Formula; Case; Functional; Remark; ¹⁷O quadrupole coupling C_Q (eQV_zz/h) [MHz]
amorphous InGaZnO4; O atom (bonded to 1 Ga and 3 Zn at 1.90 to 2.08 Å), defect-free, quenched sample 3; HSE06 on r2SCAN geometries; "such values missed their lab check; a learned potential made the glass"; -3.42